Crystal & Theory & Result \\
\hline
TiN/HfO$_{2}$ (2.1 nm)/SiO$_{2}$ (0.7 nm) stack with 2 Al in the cap plane, 3 vacancies in the oxygen plane and 4 vacancies in the contact plane & our DFT code (PBE) & threshold gate voltage 0.548 V; log₁₀(J$_{gate}$) -6.68 A/cm²; 2D carrier density in the channel 2.00 10¹²/cm²; effective workfunction 4.76 eV; work of separation W$_{sep}$ 7.15 J m-2 \\
MoC/HfO$_{2}$ (2.8 nm)/SiO$_{2}$ (0.7 nm) stack with 1 Al in the cap plane, 3 vacancies in the oxygen plane and 4 vacancies in the contact plane & drift-diffusion with the PBEsol/HSE06 barrier & threshold gate voltage 0.745 V; 2D carrier density in the channel 0.0682 10¹²/cm² \\
TiC/HfO$_{2}$ (1.8 nm)/SiO$_{2}$ (0.4 nm) gate stack with 1 Al in the cap plane, 2 N in the oxygen plane and 4 Al in the contact plane & VASP (PBE) & threshold gate voltage 0.107 V; 2D carrier density in the channel 12.5 10¹²/cm²; effective workfunction 4.30 eV \\
TaC on 1.2 nm HfO2 and 0.4 nm SiO2, cap plane with 1 Sc and 2 Ta, oxygen plane with 3 C & our DFT code (LDA) & threshold gate voltage 0.216 V; 2D carrier density in the channel 11.6 10¹²/cm²; effective workfunction 4.40 eV; work of separation W$_{sep}$ 8.77 J m-2 \\
HfN/HfO$_{2}$ (1.8 nm)/SiO$_{2}$ (0.7 nm) stack with 2 Al in the cap plane, 3 vacancies in the oxygen plane and 4 vacancies in the contact plane & our DFT code (LDA) & threshold gate voltage 0.335 V; log₁₀(J$_{gate}$) -4.06 A/cm²; effective workfunction 4.54 eV; work of separation W$_{sep}$ 7.42 J m-2 \\